YbOBr (P4/nmm), sheet, 2 layers by r2SCAN+D4 => calculated band gap 0.00 eV